[DFT-HSE06] 4H-SiC (P63mc), N on C's site next to interstitial H, in its lowest form at each charge (remark: not checked against measurements): formation energy relative to the unstrained crystal at -1.5% hydrostatic volume strain, defect charge 0 = -6 meV, formation energy relative to the unstrained crystal at +1.5% hydrostatic volume strain, defect charge 0 = 5 meV, strain-induced shift in formation energy under -2% in-plane biaxial strain on (001), charge state q = 0 = -78 meV, strain-induced shift in formation energy under +2% in-plane biaxial strain on (001), charge state q = 0 = 41 meV, ΔE_form (-1% strain, uniaxial stress ∥ [100], q = 0, most stable orientation) = -34 meV, ΔE_form (+1% strain, uniaxial stress ∥ [100], q = 0, most stable orientation) = 0 meV
[DFT-HSE06] baddeleyite-type hafnium oxide, vacancy-In pair (V_O–In_Hf), in its lowest form at each charge (remark: the supercell may bias an open shell's anisotropy; not checked against measurements): shift of the defect formation energy on -1.5% hydrostatic volume change, q = +2, Fermi level pinned at the valence band maximum = 43 meV, shift of the defect formation energy on +1.5% hydrostatic volume change, q = +2, Fermi level pinned at the valence band maximum = -66 meV, change in defect formation energy at -2% biaxial strain in the (001) plane for charge state +2, with the Fermi level at the VBM = -73 meV, change in defect formation energy at +2% biaxial strain in the (001) plane for charge state +2, with the Fermi level at the VBM = -122 meV, formation energy change ΔE_form at the VBM for defect charge +2 (uniaxial stress ∥ [100], -1% strain) = -5 meV, formation energy change ΔE_form at the VBM for defect charge +2 (uniaxial stress ∥ [100], +1% strain) = -4 meV
[DFT-HSE06] rhombohedral perovskite lanthanum aluminate, vacancy-N pair (V_O–N_O), in its lowest form at each charge (remark: rough, as the host's stress is far from linear; not checked against measurements): shift of the defect formation energy on -1.5% hydrostatic volume change, q = +1, Fermi level pinned at the valence band maximum = 24 meV, shift of the defect formation energy on +1.5% hydrostatic volume change, q = +1, Fermi level pinned at the valence band maximum = -29 meV, change in defect formation energy at +2% biaxial strain in the (001) plane for charge state +1, with the Fermi level at the VBM = 41 meV, E_form(ε = -1%) − E_form(ε = 0), uniaxial σ ∥ [100], q = +1, EF = EV, lowest-energy orientation = 56 meV, E_form(ε = +1%) − E_form(ε = 0), uniaxial σ ∥ [100], q = +1, EF = EV, lowest-energy orientation = -8 meV
[DFT-HSE06] aluminum nitride (AlN), Si-Be pair (Si_Al–Be_Al), in its lowest form at each charge (remark: not checked against measurements): formation energy relative to the unstrained crystal at -1.5% hydrostatic volume strain, defect charge 0 = -157 meV, formation energy relative to the unstrained crystal at +1.5% hydrostatic volume strain, defect charge 0 = 149 meV, strain-induced shift in formation energy under -2% in-plane biaxial strain on (001), charge state q = 0 = -337 meV, strain-induced shift in formation energy under +2% in-plane biaxial strain on (001), charge state q = 0 = 283 meV, ΔE_form (-1% strain, uniaxial stress ∥ [100], q = 0, most stable orientation) = -64 meV, ΔE_form (+1% strain, uniaxial stress ∥ [100], q = 0, most stable orientation) = 48 meV